Computed values

[r2SCAN meta-GGA] BaBrI (F4̄3m), at 8 GPa: frequency of the lowest Γ-point optical mode (negative values denote imaginary frequencies) = 124.1 1/cm